Computed values

N12 predicts that CH4N2Se (P2_12_12) (pressurized to 2 GPa) (remark: doubtful) has a hole eff. mass (directional harmonic avg.) of 1.071 mₑ.

MS-PBEl gives C7H5BrO2 (P21) (remark: doubtful) a hole eff. mass (directional harmonic avg.) of 3.544 mₑ.

r²SCAN gives CdAlAsTe (R3m) a hole eff. mass (directional harmonic avg.) of 0.231 mₑ, a G_VRH of 25.72 GPa, a Young's modulus E in the Hill approximation of 66.69 GPa, a second-order elastic constant C11 of 90.23 GPa and a second-order elastic constant C12 of 33.53 GPa.

EV93 predicts that C6H10N4O (P-1) (remark: doubtful) has a hole eff. mass (directional harmonic avg.) of 5.727 mₑ.